| Compound | Symmetry | Case | Method | Remark | Result |
|---|---|---|---|---|---|
| GaSb (110) surface, otherwise clean | - | reaction C2H5* + H* → C2H6(g) (recombinative desorption) at two bonded surface atoms (Ga-C2H5 and Sb-H), surface cell area 1.58 nm² | transition-state theory on HSE06-D3(BJ)//r2SCAN+rVV10 | r2SCAN+rVV10 missed its lab check on barriers | lg(k/s⁻¹) at 400 °C 2.8; lg(k/s⁻¹) at 550 °C 4.7; lg(k/s⁻¹) at 700 °C 5.9 |
| the aqueous conversion of [Y(NO3)(OH)(H2O)5]⁺ (distorted dodecahedral, singlet, ligand bound by 2 O) to [Y(NO3)(OH)(H2O)4]⁺ (pentagonal bipyramidal, singlet, ligand bound by 2 O) | - | balanced by liquid water; ligand, in any protonation state: nitrate | PBE0-D3(BJ)/SMD//B3LYP-D4 with no outer waters | not checked against measurements | standard ΔG at 25 °C -1.6 kJ mol⁻¹ |
| ordered Ga0.75Al0.25P | P-43m | Gd atom occupying a Ga lattice site, ordered phase of the alloy | r2SCAN meta-GGA | - | Bader charge on Gd for defect charge state q = 0 1.72 e |
| amorphous InGaO_x (In/Ga = 3/1) | - | O atom (bonded to 3 In and 1 Ga; 2.70 Å from the defect) at an O vacancy holding two H (charge +2; as one H on metal and a hydroxyl; the missing O was bonded to 3 In and 1 Ga; nearest metals Ga at 2.0 Å, In at 2.1 Å, In at 2.2 Å, In at 2.4 Å and In at 3.6 Å) | LAK on r2SCAN geometries | such values missed their lab check; a learned potential made the glass | electric quadrupole coupling constant C_Q of the O-17 nucleus -2.15 MHz |
| HfZrO4 | Pc | S on O's site, on the O site with 2 Hf + 2 Zr neighbours at a mean 2.19 Å, net spin 0 μB at charge +6 and 1 μB at charge +5 | HISS | it has rearranged away from the named sites; one charge is never the lowest (negative U); an unsure charge correction; a lower structure may be missing; the host also self-traps holes; such values missed their lab check | vertical photoluminescence energy for hole capture at charge +5 0.80 eV; vertical optical transition energy for hole ionization at q = +6 5.36 eV |
| the reaction HCOOH* → HCOO* + H* on Mo(321) precovered with 1.8 acac per nm² | - | 1.67 nm² cell, acac: acetylacetonate | RPBE//rev-vdW-DF2 | the layer has a lower arrangement that the search missed; the clean surface's cell may differ in width | change in transition-state energy from the clean surface, with both energies relative to the gas -0.07 eV |
| amorphous GaZnO_x (Ga/Zn = 2/1) | - | O atom (bonded to 1 Ga and 3 Zn; 2.87 Å from the defect) at interstitial H (charge -1; as H on metal; nearest metals Ga at 1.6 Å, Zn at 1.8 Å, Ga at 2.9 Å, Ga at 3.2 Å and Zn at 3.2 Å) | LAK on r2SCAN geometries | such values missed their lab check; a learned potential made the glass; usually not the lowest form at this charge | electric quadrupole coupling constant C_Q of the O-17 nucleus 3.21 MHz |
| AlP (F-43m) with Se on 3.12% of the P sites (7.6×10²⁰ cm⁻³) | - | periodic array of neutral dopants, at the undoped r2SCAN lattice, no spin-orbit coupling | r2SCAN meta-GGA | not checked against measurements | change in energy on doping of the lowest level arising from the conduction band edge splitting -0.151 eV; CB-edge spectral weight in the lowest split level 33 %; ΔE of the second-lowest split CBM level (doped minus undoped) 0.007 eV; fraction of conduction-band-edge spectral weight in the second lowest of the split levels 67 % |
| a-InGaZnO (In:Ga:Zn = 3:1:1) | - | O atom (bonded to 2 In and 2 Zn; 2.36 Å from the defect) at an O vacancy with one H 2.7 Å away (charge -1; as H on metal; the missing O was bonded to 4 In; the metals nearest to the vacant site are In at 1.9 Å, In at 2.3 Å, In at 2.6 Å, In at 2.7 Å and In at 2.8 Å) | r2SCAN meta-GGA | such values missed their lab check; a learned potential made the glass; it may ionize in a larger cell; metals trap two of the electrons, and in HSE06 such forms are almost never as stable as charge +1; the sign means little, as η is near 1 | electric quadrupole coupling constant C_Q of the O-17 nucleus -1.96 MHz; η_Q 1 |
| amorphous InGaZnO4 with 6.9 OH per nm² | - | Cl atom (in Cl4Ta; bonded to Ta, and to In of the surface) of reacted TaCl5 (split into Cl4Ta (on In and O) and Cl (on Ga)), coverage 0.86 per nm² | PBEsol ΔSCF on r2SCAN+rVV10 geometries | not checked against measurements; one small patch, and a learned potential made the glass; the surface is metastable, as it has a lower form; other products may be lower | core-level Cl 2p3/2 binding-energy shift relative to Cl bonded to Ta in gaseous TaCl5, a mean over 5 such atoms -2.60 eV |
| bare TiO2(110) in the rutile structure | - | ordered monolayer of the alcohol C18H38O (R-OH → RO* + H*, R = octadecyl, H* on a surface anion), areal density 2.61 nm⁻², 1-molecule supercell | BEEF-vdW on rev-vdW-DF2 geometries | not checked against measurements; sensitive to the slab's thickness | ΔE_rxn per molecule (vs uncoated surface + gas, negative if favourable) -1.99 eV |
| AlH(CH3)2* dissociation to Al(CH3)2* + H* on the (100) face of Al-terminated RuAl carrying 2.5 acetylacetonate per nm² | - | 1.61 nm² cell, acac: acetylacetonate | rev-vdW-DF2 | the barrier may be too high, as the path starts above the reactants' lowest state; the layer rearranges into a higher form than its reference, and a lower one may exist | stretched Al-H bond length in the TS geometry (bond breaking) 3.71 Å; ν‡ (magnitude of the imaginary frequency, fixed slab) 296 cm⁻¹; net Bader charge of the adsorbate at the transition state -0.41 e; ΔE_ZPE‡ for the forward reaction -0.09 eV |